DFT results

crystal & symmetry & case & theory & remark & work function [eV] \\
\hline
Mg$_{2}$Ag$_{2}$In & - & (100)-oriented film, ca. 8 Å thick, in the ordered crystal's own setting, outermost Ag sites occupied by Cu & HISS & - & 3.8 \\
WIrRh & P21/m & (010) surface, 6.5 Å film & HISS & - & 5.0 \\
trigonal NiCuSb$_{2}$ (10-10) & P-3m1 & d$_{slab}$ = 10.5 Å & DFT-LDA & - & 4.6 \\
tetragonal CoNiCuAl$_{3}$ (110) & P4mm & d$_{slab}$ = 6.1 Å & HSE06 hybrid DFT & doubtful & 4.7 \\
tetragonal SrPd$_{4}$Si$_{2}$ (001) & P4$_{2}$/mnm & d$_{slab}$ = 9.4 Å & r2SCAN+SOC & - & 3.7 \\
triclinic In$_{6}$HgTe$_{4}$ (110) & P-1 & d$_{slab}$ = 12.1 Å & HSE12 & doubtful: this k-mesh is coarse for a metal & 4.4 \\
Cr3N2 & - & (0001) film, about 7 Å thick, with P for the outermost N & r2SCAN meta-GGA & - & 5.5 \\
tetragonal Hf$_{8}$Al (001) & I4/mmm & d$_{slab}$ = 8.5 Å & MS-PBEl & - & 3.8 \\
hexagonal TiRhGe (10-10) & P6$_{3}$/mmc & d$_{slab}$ = 11.2 Å & vdW-DF3-opt1 & - & 5.1 \\
tetragonal Ti$_{5}$AlSb$_{2}$ (101) & I4/mcm & d$_{slab}$ = 4.6 Å & HSE06 hybrid DFT & - & 4.0 \\
tetragonal MgPt$_{2}$Al (110) & P4/mmm & d$_{slab}$ = 10.2 Å & optB88-vdW & - & 4.3 \\
monoclinic LaPd$_{2}$Sn$_{2}$ (110) & C2/m & d$_{slab}$ = 13.0 Å & DFT (PBEsol) & - & 4.5 \\
tetragonal MgCoGe (100) & P4/nmm & d$_{slab}$ = 9.6 Å & HISS & - & 4.2 \\
tetragonal ZrPd$_{3}$ (100) & I4/mmm & d$_{slab}$ = 5.9 Å & HSE06 hybrid DFT & - & 4.2 \\
tetragonal Zr$_{2}$TaGe$_{2}$ (101) & P4/mbm & d$_{slab}$ = 9.9 Å & DFT (PBEsol) & - & 3.8 \\
hexagonal CrRu$_{3}$ (10-10) & P6$_{3}$/mmc & d$_{slab}$ = 11.5 Å & DFT (PBEsol) & - & 4.9 \\